DFT results

DFT-r2SCAN run on AlCd2CuTe4 (I-42m, no. 121) finished: net moment = 0.00 μB per atom
DFT-HSE06 run on TiSi3C4 (P3m1, no. 156) finished: net moment = 0.00 μB per atom
HSEsol run on Cd3MgSi4As8 (P1, no. 1) finished: net moment = 0.00 μB per atom
DFT-PBEsol run on InPd2Ca (Fm-3m, no. 225) finished: net moment = 0.00 μB per atom
DFT-HSE06 run on CsSn2GeSb3 (Pnma) finished: net moment = 0.00 μB per atom
r2SCAN+rVV10 run on Lu2ZrS5 (C2/c) finished: net moment = 0.00 μB per atom
DFT-r2SCAN run on Ga12ZnAs2Se13 (Cm, no. 8) finished: net moment = 0.00 μB per atom
DFT-r2SCAN run on Al2BeSiN4 (Pc, no. 7) finished: net moment = 0.00 μB per atom
DFT-r2SCAN run on ScPt3H (Pm-3m) finished: net moment = 0.00 μB per atom
DFT-r2SCAN run on MnIrO4 (Cmmm) finished: net moment = 0.35 μB per atom
DFT-r2SCAN run on FePdP (P-62m) finished: net moment = 0.35 μB per atom
DFT-r2SCAN run on CuLa2Si3 (P-6m2, no. 187) finished: net moment = 0.00 μB per atom
r2SCAN+rVV10 run on Nb2MgO4 (Pnnm, no. 58) finished: net moment = 0.00 μB per atom
r2SCAN+rVV10 run on Ta3Al2CoSr6O18 (Immm, no. 71) finished: net moment = 0.00 μB per atom
DFT-r2SCAN run on BeZr4B7 (P6/mmm, no. 191) finished: net moment = 0.00 μB per atom
DFT-r2SCAN run on Sc9ZnN10 (P4/m, no. 83) (remark: the magnetic order is undecided) finished: net moment = 0.03 μB per atom
DFT-r2SCAN run on WTiP4 (Cm, no. 8) finished: net moment = 0.00 μB per atom
DFT-r2SCAN run on NiCo8Fe4Mn3 (Pm-3m, no. 221) finished: net moment = 2.21 μB per atom
r2SCAN+U run on Mo3FeCa2O12 (I41/a, no. 88) finished: net moment = 0.00 μB per atom
r2SCAN+U+rVV10 run on VLi2F6 (R-3, no. 148) (remark: the magnetic order is undecided) finished: net moment = 0.11 μB per atom
r2SCAN+rVV10 run on SrGeO3 (Pm-3m, no. 221) finished: net moment = 0.00 μB per atom
r2SCAN+rVV10 run on Sr3Ag8TiNb3O13 (P-1) finished: net moment = 0.00 μB per atom
DFT-r2SCAN run on BeSnP2O8 (C2, no. 5) finished: net moment = 0.00 μB per atom
DFT-r2SCAN run on ReTa3C2 (P4mm, no. 99) finished: net moment = 0.00 μB per atom